Computed values

ScTl5S4 [C2/m], sheet, 2 layers / r2SCAN+rVV10 / effective mass of electrons 0.36 m₀
AgLiCdSiSe4 [I-4] / optB86b-vdW / effective mass of electrons 0.16 m₀